Simulation summary

TaCu4Zn5 [No. 123] by r²SCAN => Ta 5d contribution to N(EF) in states per eV per Ta atom 0.69, Cu 3d contribution to N(EF) in states per eV per Cu atom 0.067, Zn 3d contribution to N(EF) in states per eV per Zn atom 0.009